Computed values

triclinic InNaP2Se3S3 (P1) (using the NaAlP2Se3S3 cell parameters) was studied in HSE06+D3, where its calculated minimum vertical band gap equals 2.966 eV. Within TPSSh, PbZnSSe (P63mc) (at 1 GPa) is found to have a calculated minimum vertical band gap of 2.036 eV. tetragonal SnSi7 (I-42m) (using the GeSi7 cell parameters) was studied in HSE06, where its calculated minimum vertical band gap equals 1.086 eV. Within HSE06, tetragonal Ba4SbTe2Cl (I4/mmm) is found to have a calculated minimum vertical band gap of 1.235 eV and a direction-averaged hole mass m_h (harmonic mean) of 0.401 m0.